When the aqueous cleavage of the Si-Sb bond of SiH2(OH)-SbH2 (a cluster model of antimony-doped silicon) by F⁻ with NH4⁺ (associative mechanism, 3 additional explicit waters, preformed etchant complex at 1 mol/L) is calculated with B3LYP-D4/C-PCM (remark: this method missed its lab check; the vibrations don't confirm a saddle), the free energy difference at 25 °C between the two points that fix the ωB97M-V barrier (upper minus lower) is 46.5 kJ mol⁻¹. When Sn-O scission by HF(aq) in Sn(CH3)(OH)2-OSn(OH)2CH3 (Sn-oxo resist cluster model) (3 additional explicit waters, etchant concentration 1 mol/L, via initial coordination of the entering group to the metal) is calculated with B3LYP-D4/C-PCM (remark: this method missed its lab check; the metal has fewer neighbors than in many solids, so may react far more easily than its film; the metal may hold too few waters; ωB97M-V's barriers on metals are below measured ones; forms with a further bridge, which can be much lower, were left out), the free energy difference at 25 °C between the two points that fix the ωB97M-V barrier (upper minus lower) is 26.9 kJ mol⁻¹.